crystal & space group & functional & formation energy [eV/atom] \\
\hline
HfPd9Sn2 & P4/mmm & PBEsol & -0.67 \\